First-principles data

AM05 gives a (001)-oriented orthorhombic Sc2InN surface (Cmcm, No. 63) (11.2 Å thin film) (remark: doubtful: it includes the strain energy of another functional's geometry) a surface energy σ of 1.15 J/m2. DFT-PBEsol predicts that a neutral interstitial H atom in trigonal UV2O6 (P-31m, No. 162) (simulation box of 27 atoms) has a greatest distance moved by any host atom of 0.197 angstrom. DFT-HSE06 gives a substitutional Cu impurity at the Zn site (site 3 of 5) in monoclinic MgZn5O6 (Pm, No. 6) (1-in-10 replacement) a calculated gap between the highest occupied and lowest unoccupied levels of 2.485 eV, a total spin magnetic moment of the cell of 1 μ_B and a maximum local spin moment of 0.777 μ_B. HSE06+D3 gives monoclinic In2GaTeSe2 (Cm, No. 8) a calculated energy gap of 1.24 eV. DFT-r2SCAN gives a substitutional As impurity at the Te site (4-fold site) in monoclinic CsAlTe2 (C2, No. 5) (1-in-16 replacement) (remark: doubtful: it includes the strain energy of another functional's geometry) a substitutional energy of 1.54 eV. DFT-PBEsol gives a substitutional Ni impurity at the Fe site in tetragonal RuFeIr6 (P4/mmm, No. 123) (1-in-4 replacement) (remark: doubtful: the cells may be in different spin or electronic states, so their differences needn't come from the stated change) an electron spin polarization in an energy window around EF of -0.42 % and a total spin magnetic moment of the cell of 3.317 μ_B. DFT-HSE06 gives a (110)-oriented monoclinic AgMnBr3 surface (C2/m, No. 12) (11.5 Å thin film) an average nearest-neighbor distance of 2.589 angstrom, a slab thickness between the outermost nuclei of 11.29 angstrom and a shortest nearest-neighbor distance of 2.477 angstrom. HISS gives a neutral native S interstitial in rhombohedral Zr3NbS8 (R-3m, No. 166) (simulation box of 24 atoms) a N(E) within ~0.4 eV of EF of 0.275 states/eV per atom.